Calculated properties

Q: What does HSE06 at r²SCAN's lattice give for F on O's site next to N on O's site in cubic Sc2O3 [Ia-3] (charge -1, C1 symmetry)?
A: The average distance between the defect N atom and 3 neighboring Sc atoms is 2.062 Å and the average distance between the defect F atom and 2 neighboring Sc atoms is 2.138 Å.

Q: What does r²SCAN+rVV10 give for the reaction C(CH3)3* → H* + CH2C(CH3)2(g) (β-hydride elimination; the group's β H atom goes to the As atom that bore the alkyl) at two atoms of one trimer (As-C(CH3)3 and bare As) on otherwise clean GaAs(111)B-2×2 (1.66 nm² cell) (remark: not checked against measurements; other bonds change too)?
A: The energy required to desorb the gaseous product is 0.33 eV.